Crystal; Space group; Case; Functional; Result
Rh4Pt4Sb; I4/mmm; 121Sb Mössbauer spectrum; r²SCAN; "antimony isomer shift referenced to InSb 3.69 mm/s; antimony nuclear quadrupole coupling e²Qq 2.00 mm/s; electric field gradient Vzz at Sb -4.56 ×10²¹ V/m²; ηQ(Sb) 0.00"
Rb3SbCl6; P21/c; 121Sb Mössbauer spectrum; r2SCAN+rVV10; "antimony isomer shift referenced to InSb -10.87 mm/s; antimony nuclear quadrupole coupling e²Qq -0.55 mm/s; electric field gradient Vzz at Sb 1.25 ×10²¹ V/m²; ηQ(Sb) 0.87"
Pd2ZrSb; P63/mmc; 121Sb Mössbauer spectrum; r²SCAN; "antimony isomer shift referenced to InSb 2.41 mm/s; antimony nuclear quadrupole coupling e²Qq 0.19 mm/s; electric field gradient Vzz at Sb -0.44 ×10²¹ V/m²; ηQ(Sb) 0.00"
Cs4CuSb2Cl12 layered double perovskite; -; 121Sb Mössbauer spectrum; r2SCAN+rVV10; "antimony isomer shift referenced to InSb -8.22 mm/s; antimony nuclear quadrupole coupling e²Qq 3.23 mm/s; electric field gradient Vzz at Sb -7.36 ×10²¹ V/m²; ηQ(Sb) 0.42"
Rh2PtSb; Immm; 121Sb Mössbauer spectrum; r²SCAN; "antimony isomer shift referenced to InSb 2.63 mm/s; antimony nuclear quadrupole coupling e²Qq -5.59 mm/s; electric field gradient Vzz at Sb 12.8 ×10²¹ V/m²; ηQ(Sb) 0.35"
TlBa2SbS5; Cmc21; 121Sb Mössbauer spectrum; r2SCAN+rVV10; "antimony isomer shift referenced to InSb -7.63 mm/s; antimony nuclear quadrupole coupling e²Qq 7.82 mm/s; electric field gradient Vzz at Sb -17.8 ×10²¹ V/m²; ηQ(Sb) 0.01"
La6SbAs3S2; C2/m; 121Sb Mössbauer spectrum; r2SCAN+rVV10; "antimony isomer shift referenced to InSb 0.98 mm/s; antimony nuclear quadrupole coupling e²Qq -0.80 mm/s; electric field gradient Vzz at Sb 1.82 ×10²¹ V/m²; ηQ(Sb) 0.70"
SbICl6; P-1; 121Sb Mössbauer spectrum; r2SCAN+rVV10; "antimony isomer shift referenced to InSb 3.83 mm/s; antimony nuclear quadrupole coupling e²Qq -8.20 mm/s; electric field gradient Vzz at Sb 18.7 ×10²¹ V/m²; ηQ(Sb) 0.08"
Ni2RhSb; C2/m; 121Sb Mössbauer spectrum; r²SCAN; "antimony isomer shift referenced to InSb 3.40 mm/s; antimony nuclear quadrupole coupling e²Qq 1.96 mm/s; electric field gradient Vzz at Sb -4.47 ×10²¹ V/m²"
Ba5Ga5Sb; P-6m2; 121Sb Mössbauer spectrum; r²SCAN; "antimony isomer shift referenced to InSb 0.91 mm/s; antimony nuclear quadrupole coupling e²Qq 0.66 mm/s; electric field gradient Vzz at Sb -1.50 ×10²¹ V/m²; ηQ(Sb) 0.00"
Na4Ac3SbS8; R-3m; 121Sb Mössbauer spectrum; r2SCAN+rVV10; "antimony isomer shift referenced to InSb -8.70 mm/s; antimony nuclear quadrupole coupling e²Qq 0.68 mm/s; electric field gradient Vzz at Sb -1.55 ×10²¹ V/m²; ηQ(Sb) 0.00"
Zn3SnSb3; R-3; 121Sb Mössbauer spectrum; r2SCAN+rVV10; "antimony isomer shift referenced to InSb -0.39 mm/s; antimony nuclear quadrupole coupling e²Qq -2.15 mm/s; electric field gradient Vzz at Sb 4.91 ×10²¹ V/m²; ηQ(Sb) 0.73"